DFT results

| crystal | case | theory | remark | result |
|---|---|---|---|---|
| aqueous cleavage of the Si-O bond of SiF-O at a corner of the cube Si8O12, whose other corners bear H (a cluster model of SiO2) by water | neat H₂O, 3 added explicit H₂O, associative route other than the lowest-lying one located | LC-ωPBE-D3(BJ)/SMD//B3LYP-D4 | this method missed its lab check | overall free-energy barrier ΔG‡ (25 °C, largest climb from the reactants or any earlier minimum) 63.7 kJ mol⁻¹ |
| zinc-blende ZnS(110) with 1 H2S per top Zn (⅓ dissociated into SH and H) | surface Zn atom (bonded to 3 S, and to Br of the adsorbate; 2.0 Å below the adsorbate-free surface's top heavy atom) beside reacted HBr (split into Br (on Zn) and H (on S)), surface concentration Γ = 0.82 nm⁻² | r2SCAN on r2SCAN+rVV10 geometries | the surface is metastable, as it has a lower form; other products may be lower | net Bader charge of the zinc atom in the ground state 0.95 e; Bader charge of Zn with the core hole (hole charge included) 1.44 e |
| β-Si3N4(0001) with 6.0 NH2 and 6.0 NH per nm² | N atom (in NH; bonded to H, and to N of the surface; accepting an H bond from N) of reacted atomic N (turned into NH (with H from the slab, on N)), coverage 0.67 per nm² | r2SCAN on r2SCAN+rVV10 geometries | other products may be lower; less sure, as electrons probably drifted into a level that the hole pulls down | Bader charge of N with the core hole (hole charge included) -0.71 e; local spin magnetic moment on N in the core-hole state 0.13 μ_B; Bader electrons gained by the adsorbate upon core-hole creation (overestimates the charge transfer) 0.91 |
| clean Si0.5Ge0.5(100)-p(2×2) with asymmetric dimers after uptake of 19.6 O/nm² | removal of one surface atom as SiO(g), 1.23 nm² supercell | r2SCAN+rVV10 | not checked against measurements; a rebuilt layer, which a real surface needn't reach; an upper bound; one random arrangement of the alloy | ΔE_removal at the most favorable site found, with any ligands drawn from the surface 5.09 eV |
| isolated Cr adatom at a close-packed step edge of Ni(100) | - | transition-state theory on RPBE | the same calculation in r2SCAN+rVV10 missed its lab check on barriers | jump rate per path parallel to the step at its foot, 25 °C 1.1e+08 s⁻¹; jump rate per path parallel to the step at its foot, 100 °C 9e+08 s⁻¹; jump rate per path parallel to the step at its foot, 250 °C 9.4e+09 s⁻¹; jump rate per path parallel to the step at its foot, 400 °C 3.5e+10 s⁻¹ |
| the reaction Si2H6* → SiH3SiH2* + H* on Mo(321) precovered with 6.3 I per nm² | 1.11 nm² cell | harmonic transition-state theory on r2SCAN+rVV10//rev-vdW-DF2 | the same calculation in rev-vdW-DF2 missed its lab check on clean surfaces' barriers; the layer rearranges into a higher form than its reference, and a lower one may exist; an adsorbate has partly split; the saddle is mainly another motion than the bond's breaking | lg(k_rev/s⁻¹) at 300 °C, site-normalised, unit coverages 3.4 |
| amorphous Ga-Zn oxide (Ga:Zn = 1:1) | Zn atom (neighbours O at 1.87, 1.92, 2.02 and 2.08 Å; nearest metal Zn at 2.69 Å; 2.59 Å from the defect) at interstitial H (charge +1; as a hydroxyl; nearest metals Zn at 2.3 Å, Zn at 2.4 Å, Zn at 2.4 Å, Zn at 2.6 Å and Ga at 3.6 Å) | HSE06 ΔSCF on r2SCAN geometries | not checked against measurements; a learned potential made the glass; without the cell's charged background, about 0.2 eV higher per unit of positive charge | ΔBE(Zn 2p) relative to the Zn mean in the defect-free film 0.02 eV |
| gas-phase reaction Ir(Me-amd)(CO) + H2O → IrH(Me-amd)(OH)(CO) | Me-amd: N,N'-dimethylacetamidinate | transition-state theory with Eckart tunneling on r2SCAN-D4//ωB97X-D3(BJ) | the same calculation in ωB97M-V missed its lab check on rates; overstated, as the saddle lies below the reactants; may be far slower at low pressure | log10 rate constant (cm3 molecule-1 s-1, 100 °C, high-P limit) -9.3; log10 rate constant (cm3 molecule-1 s-1, 200 °C, high-P limit) -9.2; log10 rate constant (cm3 molecule-1 s-1, 300 °C, high-P limit) -9.3; log10 rate constant (cm3 molecule-1 s-1, 400 °C, high-P limit) -9.6 |